Simulation summary

AlIn5P2As4 (space group Pm); PET-MAD-S 1.6 (machine-learned potential); formation energy from the elements: -0.4 eV/atom
GaSe (space group F-43m); r²SCAN+D3(BJ); formation energy from the elements: -0.2 eV/atom; vs measured: GaSe (phase not stated): formation enthalpy = -161.2 kJ/mol
ReWS2Te2 (space group P3m1); LAK (remark: doubtful: it includes the strain energy of another functional's geometry); formation energy from the elements: -0.1 eV/atom
tin dioxide (space group P3221); DFT-LDA; formation energy from the elements: -1.6 eV/atom; vs measured: SnO2 (tetragonal, P42/mnm): formation enthalpy = -580.7 kJ/mol (298 K)